First-principles data

1. HfZr2NbZn8 (space group No. 8), neutral zirconium vacancy (next to 1 Nb, 12 Zn and 3 Zr), relative to the pure elements, supercell of 36 atoms: DFT-r2SCAN formation energy 1.85 eV
2. GeSi8C3 (space group Pmm2), neutral C vacancy (next to 2 C), 48-atom cell, from the pure elements: PET-OMat-S (machine-learned potential) formation energy 0.81 eV